Compound & Space group & Functional & Magnetic anisotropy constant K (r²SCAN, self-consistent) [MJ/m³] & MAE per magnetic atom (r2SCAN, self-consistent) [meV] \\
\hline
Fe$_{5}$WP$_{3}$ & Amm2 & r2SCAN with spin-orbit coupling, self-consistent & 1.60 & 0.216 \\
Hf2VMn3 & P63/mmc & r2SCAN with spin-orbit coupling, self-consistent & 6.89 & 0.989 \\
Fe$_{2}$Th & P6$_{3}$/mmc & r2SCAN with spin-orbit coupling, self-consistent & 10.62 & 1.758 \\
Fe$_{4}$C & P6$_{1}$22 & r2SCAN with spin-orbit coupling, self-consistent & 2.07 & 0.172 \\
Fe$_{3}$C & P6$_{3}$22 & r2SCAN with spin-orbit coupling, self-consistent & 1.29 & 0.110 \\
Ni$_{7}$Fe & P$\bar{6}$m2 & r2SCAN with spin-orbit coupling, self-consistent & 0.18 & 0.012 \\
Al$_{3}$FeHf$_{2}$ & Pmna & r2SCAN with spin-orbit coupling, self-consistent & 0.22 & 0.137 \\